First-principles data

Mg2Ag3Hg (P-3m1, trigonal)
functional: r²SCAN+SOC
DOS near EF (about ±0.4 eV): 0.251 states/eV per atom